Simulation summary

| Formula | Case | Method | Remark | Result |
|---|---|---|---|---|
| SiFI3 adsorbed on CoSi2(110) exposing both Co and Si atoms | - | optB88-vdW//rev-vdW-DF2 | the same calculation in rev-vdW-DF2 missed its lab check | adsorption energy (negative if bound) -1.10 eV; formation energy (against HF(g), SiH4(g), HI(g) and H2(g)) -4.38 eV |
| SiMe3(NMe2) adsorbed on α-cristobalite SiO2(101) with 4.9 OCH3 per nm² | intact molecule, surface coverage 0.61 nm^-2 | RPBE-D3//r2SCAN+rVV10 | not checked against measurements; at best metastable, as a reacted form is lower in r2SCAN+rVV10 | adsorption energy (negative if bound) -0.44 eV |